Calculated properties

tetragonal Mg3PtAg2 (space group P4/mmm) | r2SCAN | average Bader charge of Mg 1.58 e | average Bader charge of Pt -2.02 e | average Bader charge of Ag -1.37 e
trigonal RbAgPtCl6 (space group P312) | HSE06 | calculated minimum direct band gap 2.73 eV | calculated E_g (with SOC) 2.70 eV | calculated minimum direct band gap with spin-orbit coupling 2.76 eV
tetragonal Zr4FeGa (space group P4/mcc) | r2SCAN | Fe–Fe nearest-neighbor distance 2.67 angstrom | Ga–Ga nearest-neighbor distance 2.67 angstrom | NN Zr–Fe separation 2.79 angstrom
monoclinic Ac2AgSbO6 (space group C2/m) | HSE06 | calculated minimum direct band gap 2.76 eV | calculated E_g (with SOC) 2.72 eV | calculated minimum direct band gap with spin-orbit coupling 2.75 eV
Ra2CuO2Br (space group R-3m) | r2SCAN+rVV10 | mean Ra Bader volume 31.9 Å3 | mean Cu Bader volume 26.1 Å3 | mean O Bader volume 17.9 Å3 | mean Br Bader volume 41.2 Å3
tetragonal CaMg8Zn4 (space group I4/mmm) | r2SCAN | number of interstitial electrons per formula unit 0.60
monoclinic Ba3SrRu2O9 (space group C2/c) | r2SCAN | spacing between the uppermost valence band and the next one of like spin 0.00 eV
orthorhombic Ag4ClF3 (space group Pmmn) | HSE06 | calculated minimum direct band gap 2.19 eV | calculated E_g (with SOC) 1.36 eV
Ti2WPd (space group P4/mmm) | r2SCAN | V_zz at the Ti nucleus 3.38 ×10²¹ V/m² | Ti-site field-gradient asymmetry parameter 0.86 | abs(C_Q) for Ti 20.2 MHz | frequency of the uppermost Ti NQR line 3.98 MHz | V_zz at the W nucleus -24.9 ×10²¹ V/m² | W-site field-gradient asymmetry parameter 0.00
monoclinic C14H10O6S (space group P21/m) | r2SCAN+rVV10 | electron DOS effective mass 2.0 m0 | 300 K effective density of conduction-band states N_C 7.3e+19 cm⁻³ | energy difference between the first and second conduction bands 0.12 eV | m_h 1.8 m0 | density-of-states mass m_d* for holes 2.5 m0 | hole effective density of states (Nv) at 300 K 1e+20 cm⁻³
tetragonal V3Ru2Rh (space group P4/mmm), recoil-free γ-ray resonance absorption by ruthenium-99 | r2SCAN | δ(Ru) relative to metallic Ru 0.07 mm/s | Mössbauer quadrupole coupling of ruthenium 0.02 mm/s | V_zz at the Ru nucleus 0.29 ×10²¹ V/m² | Ru-site field-gradient asymmetry parameter 0.00
trigonal NaTlNpCl6 (space group P-31c) | r2SCAN+U | magnetic polarization J 0.12 T